Na2MoF6 (P42/mnm) | r²SCAN+U | E_hull 0.0 meV per atom | D_calc 3.35 g/cc
Rh3 Si5 U2 (No. 72) | r2SCAN | abs(m_spin) on U (SOC) 2.08 μ_B